Computed values

Compound, Space group, System, Theory, Remark, Result
Be3Nb, R-3m, "substitutional W on the Nb site (16-fold site), 1 in 12", r²SCAN, "doubtful: the average over energy may be far from the value at the Fermi level itself, and can even change the other way", density of states within about 0.4 eV of the Fermi level 0.275 states/eV per atom
ordered Zr0.25Ti0.75Se2, R-3m, "2D form, 2 layers", LDA, -, work function 5.68 eV